Computed values

compound; space group; system; theory; WF [eV]
Nb2WMo; Cmmm; (010) surface, 4.5 Å film; DFT (LDA); 4.79